Compound; Space group; Case; Functional; Remark; Result
Zr4AuIn3; P4/mmm; -; DFT-HSE06; -; computed energy gap 0.00 eV
In8Se; I4/mmm; (110) surface, 16.0 Å film; DFT-r2SCAN; -; "average nearest-neighbour interatomic distance 3.113 Å; slab thickness between the outermost nuclei 13.35 Å; shortest interatomic distance 2.970 Å"
hexagonal Ba3Sb2P; P-62m; Sn at the Sb position, x_Sn = 25%; DFT-r2SCAN; -; "total magnetic moment per cell 1 μB; maximum local spin moment 0.232 μB"
Ga2Te5; C2/m; sheet, 1 layer; HSE06+D3; -; E_vac − E_CBM 3.77 eV
tetragonal TaRh; P4/nmm; neutral Rh vacancy, 32 atoms per supercell; DFT-HSE06; -; DOS within ~0.4 eV of EF 0.613 states/eV per atom
monoclinic lithium orthoantimonate (010); P2/c; film thickness 12.2 Å; DFT-PBEsol; -; γ_surf 2.04 J/m2
trigonal CsFeS2O8; P-3; neutral S vacancy, 36 atoms per supercell; optPBE-vdW; not the ground state; "total magnetic moment per cell 13 μB; maximum local spin moment 3.998 μB"
orthorhombic GaAl3PAs3; Pmm2; neutral As vacancy (next to 4 Al), 32-atom supercell, referenced to the pure elements; DFT-PBEsol; -; formation enthalpy 3.94 eV